Compound; Symmetry; System; Method; Result
ordered Ga0.5Al0.5N; P3m1, trigonal; neutral v_Al, 36-atom host supercell; GGA-PBE; "mean outward shift of the defect site's first shell of neighbours 0.242 Å; largest shift of a host atom 0.258 Å"
Ga2AlP3; I-4m2, tetragonal; -; SevenNet-l3i5 (machine-learned potential); volume 20.8 Å³/atom